Compound	Functional	Remark	Result
Ta₃Ru/HfO₂ interface	r²SCAN with HSE06 band edges	a learned potential made the glass; doubtful	E_F − E_v at the interface 4.044 eV
crystalline Nb₃WC₄/Al₂O₃ interface, interfacial oxygen 7 nm⁻²	r²SCAN	a learned potential made the glass	workfunction of the detached gate metal 5.385 eV